Simulation summary

amorphous MoO3 slab model of molybdenum native oxide with 4.1 OH/nm² compared to an amorphous HfO2 slab with 6.7 OH/nm², initial uptake of MoO2Cl2 with no inhibitor, partial pressure of the precursor: 10 Pa
functional: transition-state theory on r²SCAN+rVV10 (no better than guessing on published processes)
remark: this method missed its lab check on sticking probabilities; first steps on ideal surfaces, not a film's selectivity; one patch of a glass that a learned potential made; the limits are for a further step that takes 1 s or no time; this approach missed its lab check on selectivity; uptake on oxidised Mo is rough
lower bound of log10 of the oxidized-Mo-to-HfO2 uptake-rate ratio at 250 °C: -5.7
lower bound of log10 of the oxidized-Mo-to-HfO2 uptake-rate ratio at 400 °C: -5.4
lower bound of log10 of the oxidized-Mo-to-HfO2 uptake-rate ratio at 550 °C: -5.1
upper bound on log10(r_ox-Mo/r_HfO2) at 250 °C: -1.1
upper bound on log10(r_ox-Mo/r_HfO2) at 400 °C: -1.8
upper bound on log10(r_ox-Mo/r_HfO2) at 550 °C: -2.1

CH3N(C)CH3 adsorbed on Rh(111)
functional: RPBE//rev-vdW-DF2
remark: the same calculation in rev-vdW-DF2 missed its lab check
formation energy taking CH4(g), NH3(g) and H2(g) as reference states: 3.29 eV

gas-phase reaction TaF4Cl → TaF3Cl + F
functional: ωB97M(2)//PBE0-D3(BJ)
bond dissociation energy at 298 K (as an enthalpy): 567.0 kJ/mol

beta-SiC, point defect Mn_Si
functional: HSE
d_NN(Mn–C) at q = -2: 2.06 Å
distance of the Mn atom from the lattice site, charge -2: 0.00 Å

a-SiO2 at a surface coverage of 4.1 OH/nm², reaction O-H* + InMe3 → O-InMe2* + CH4 (first ligand exchange), simulation cell of area 1.45 nm²
functional: transition-state theory on HSE06-D3(BJ)//r²SCAN+rVV10 with a ωB97M-V cluster correction
remark: r2SCAN+rVV10 missed its lab check on barriers; one patch of a glass that a learned potential made
log10 of the reaction rate per free site (s⁻¹) from the gas phase at 1 Torr and 400 °C: 4.2
log10 of the rate constant (s⁻¹) for reaction from the adsorbed state at 100 °C: 9.9
log10 of the rate constant (s⁻¹) for reaction from the adsorbed state at 200 °C: 10.5
log10 of the rate constant (s⁻¹) for reaction from the adsorbed state at 300 °C: 10.9
log10 of the rate constant (s⁻¹) for reaction from the adsorbed state at 400 °C: 11.1

MgO, point defect Ni_i
functional: DD-RSH-CAM
remark: a lower state may be missing; this method missed its lab check on levels
zero-phonon transition energy for electron capture by the q = +2 defect: 4.30 eV
relaxation energy for electron capture in charge state +2: 1.67 eV
average vibrational quantum for electron capture by a centre of charge +2: 73 meV
Huang–Rhys factor (lower bound) for electron capture in the +2 charge state: 22.8
classical energy barrier to non-radiative electron capture by the defect in charge state +2: 1.03 eV
luminescence peak if a centre of charge +2 captures an electron radiatively: 2.63 eV

a free-standing (011) film of 7 cation layers cut from antipolar orthorhombic (Pbca) Hf0.5Zr0.5O2, indexed on a 10.0 × 5.2 × 5.1 Å cell, Hf and Zr in alternate planes, bare
functional: r²SCAN+rVV10
remark: not checked against measurements
mean bond distance from O to its 2 nearest-neighbor cations at the surface where the vacuum level is lower: 2.01 Å
Bader charge averaged over O sites bound to 2 cations on the face of lower vacuum level: -1.26 e
mean bond distance from O to its 3 nearest-neighbor cations at the surface where the vacuum level is lower: 2.14 Å
Bader charge averaged over O sites bound to 3 cations on the face of lower vacuum level: -1.32 e

dissociation of adsorbed cyclo[CH(O)CHCHCHCHCH] into adsorbed C6H6 and O on the Ru(10-15) surface
functional: harmonic transition-state theory on r²SCAN+rVV10//rev-vdW-DF2
remark: the same calculation in rev-vdW-DF2 missed its lab check on barriers
log10 of the rate constant of the forward reaction in s⁻¹ at 200 °C: 6.9
log10 of the rate constant of the forward reaction in s⁻¹ at 300 °C: 8.1
log10 of the rate constant of the forward reaction in s⁻¹ at 400 °C: 8.9
log₁₀(k_−1/s⁻¹), reverse step, per site with θ = 1 for each reacting adsorbate, T = 300 °C: -5.9